Computed values

We ran r²SCAN on a CoNi3Cu2(11-20) slab (P3m1, no. 156) (4.9 Å film) and found that its specific surface energy is 2.30 J m⁻². When a CsBr3(11-20) slab (R-3m, no. 166) (16.0 Å film) is calculated with HISS+SOC (remark: doubtful: it includes the strain energy of another functional's geometry), the specific surface energy is 0.06 J m⁻². We ran vdW-DF3-opt2 on a wurtzite-derived Mg2SbN3(100) slab (Cmc21, no. 36) (10.3 Å film) (remark: doubtful: it includes the strain energy of another functional's geometry) and found that its specific surface energy is 1.45 J m⁻². We ran r²SCAN on a Ti5Si(10-10) slab (R32, no. 155) (4.3 Å film) and found that its specific surface energy is 1.98 J m⁻². We ran MEAM (force field) on a MnCo4Ni4(100) slab (I4/mmm, no. 139) (11.1 Å film) and found that its specific surface energy is 1.94 J m⁻². We ran DFT-LDA on a Sr2Sc2Bi2S(100) slab (I4/mmm, no. 139) (7.3 Å film) (remark: doubtful: it includes the strain energy of another functional's geometry) and found that its specific surface energy is 0.87 J m⁻². When the (110) surface of Sc2IrPt (P4/mmm) (4.5 Å film) is calculated with r²SCAN, the specific surface energy is 1.52 J m⁻². We ran GGA-PBEsol on the (110) surface of Pd4Ag (Immm) (9.0 Å film) and found that its specific surface energy is 1.53 J m⁻². When a ScCuGa2(010) slab (Cmcm, no. 63) (9.6 Å film) is calculated with r2SCAN+SOC (remark: doubtful: it includes the strain energy of another functional's geometry), the specific surface energy is 1.24 J m⁻². We ran HSE on the (11-20) surface of BeZn3Se4 (R3m) (9.7 Å film) and found that its specific surface energy is 0.32 J m⁻². When a Ti2Al(001) slab (Pnma, no. 62) (12.6 Å film) is calculated with PET-OMat-S (machine-learned potential), the specific surface energy is 1.85 J m⁻². When an YHOSe(010) slab (P21/m, no. 11) (9.9 Å film) is calculated with r2SCAN+D3(BJ), the specific surface energy is 0.86 J m⁻². We ran AM05 on a Na3NbSe4(001) slab (I-43m, no. 217) (14.7 Å film) (remark: doubtful: it includes the strain energy of another functional's geometry) and found that its specific surface energy is 0.19 J m⁻². When a MnAu2Sn6(001) slab (Immm, no. 71) (21.4 Å film) is calculated with r²SCAN (remark: doubtful: it includes the strain energy of another functional's geometry), the specific surface energy is 0.48 J m⁻². When a WRh3(10-10) slab (P63/mmc, no. 194) (14.1 Å film) is calculated with TM (remark: doubtful: it includes the strain energy of another functional's geometry), the specific surface energy is 3.03 J m⁻². When a Sc3Ru2Al(110) slab (P4/mmm, no. 123) (4.6 Å film) is calculated with r2SCAN+SOC, the specific surface energy is 1.76 J m⁻². We ran GGA-PBEsol on a Pb5Se2Te3(100) slab (Immm, no. 71) (4.4 Å film) (remark: doubtful: the cells may differ in a second way, such as a distortion that only some of them made, so their differences needn't come from the stated change) and found that its specific surface energy is 0.26 J m⁻². We ran optPBE-vdW on a Pt2Cu3(001) slab (P42/m, no. 84) (7.6 Å film) (remark: doubtful: it includes the strain energy of another functional's geometry) and found that its specific surface energy is 1.76 J m⁻². When a LaRh4Sn6(001) slab (I-42m, no. 121) (14.4 Å film) is calculated with HSE (remark: doubtful: it includes the strain energy of another functional's geometry), the specific surface energy is 1.16 J m⁻². We ran HSE on a RbCaCO3F(11-20) slab (P-6m2, no. 187) (10.2 Å film) and found that its specific surface energy is 0.39 J m⁻². We ran PBEsol+SOC on a MnPt2Al4(0001) slab (R-3m, no. 166) (13.5 Å film) and found that its specific surface energy is 1.59 J m⁻². We ran TM on a Ti3Al(100) slab (Pmmn, no. 59) (9.2 Å film) (remark: doubtful: it includes the strain energy of another functional's geometry) and found that its specific surface energy is 2.29 J m⁻². We ran optB88-vdW on a PtAg3(311) slab (Pm-3m, no. 221) (7.3 Å film) (remark: doubtful: it includes the strain energy of another functional's geometry) and found that its specific surface energy is 1.43 J m⁻². When a CaAu2AgAl2(11-20) slab (P-3m1, no. 164) (8.9 Å film) is calculated with MACE-MPA-0 (machine-learned potential), the specific surface energy is 0.88 J m⁻².